Simulation summary

Task: estimate the r²SCAN with HSE06's shift result for Al0.6Si0.23Ta0.17O1.78 glass (remark: a learned potential made the glass).
Answer: calculated Tauc gap 5.139 eV and refractive index at 633 nm 1.723

Task: estimate the r²SCAN with HSE06's shift result for Sb0.42S0.23Ge0.18Te0.17 glass (remark: a learned potential made the glass; this method failed a lab check: Tauc gap, between like materials).
Answer: calculated Tauc gap 0.441 eV

Q: What does r²SCAN with HSE06's shift give for Al0.76Hf0.18La0.06Ox glass (remark: a learned potential made the glass)?
A: The calculated Tauc gap is 5.958 eV and the refractive index at 633 nm is 1.793.

Q: What does r²SCAN with HSE06's shift give for In0.8Si0.2Ox glass (remark: a learned potential made the glass)?
A: The calculated Tauc gap is 2.492 eV and the refractive index at 633 nm is 1.990.

Task: estimate the r²SCAN with HSE06's shift result for amorphous Ge39Sb23S38 (remark: a learned potential made the glass; this method failed a lab check: Tauc gap, between like materials).
Answer: calculated Tauc gap 0.682 eV

Task: estimate the r²SCAN with HSE06's shift result for Te0.37Se0.32Ge0.31 glass (remark: a learned potential made the glass; this method failed a lab check: Tauc gap, between like materials).
Answer: calculated Tauc gap 0.776 eV

Q: What does r²SCAN with HSE06's shift give for S0.74As0.26 glass (remark: a learned potential made the glass; this method failed a lab check: Tauc gap, between like materials)?
A: The calculated Tauc gap is 2.121 eV.

Task: estimate the r²SCAN with HSE06's shift result for boron silicon aluminum oxynitride glass (B0.36Si0.33Al0.31O0.903N0.508) (remark: a learned potential made the glass).
Answer: calculated Tauc gap 5.135 eV and refractive index at 633 nm 1.721